First-principles data

Formula & Case & Method & Remark & Y 3d core-level shift with respect to Y_La in the 0 charge state [eV] \\
\hline
A-type lanthanum sesquioxide & Y$_\text{La}$–V$_\text{O}$ complex, charge +2, on the O site with 4 La at 2.37 to 2.45 Å, atom: Y with 6 O at 2.26 to 2.39 Å, part of the defect & PBEsol ΔSCF on r²SCAN geometries & such values missed their lab check, which had only other elements & -0.10 \\